Simulation summary

RbUAuTe3 (No. 63) | r2SCAN (remark: doubtful: it includes the strain energy of another functional's geometry) | formation energy: -0.97 eV atom⁻¹
lead(II) chromate (No. 88) | PBEsol | formation energy: -1.71 eV atom⁻¹; vs observed: PbCrO4 (P21/c): formation enthalpy = -930.9 kJ/mol (298.15 K)
Hf3Zr3C2P2 (Cm) | r2SCAN-L (remark: doubtful: it includes the strain energy of another functional's geometry) | formation energy: -1.11 eV atom⁻¹
SrPt2As2 (No. 14) | mBEEF (remark: doubtful: it includes the strain energy of another functional's geometry) | formation energy: -0.90 eV atom⁻¹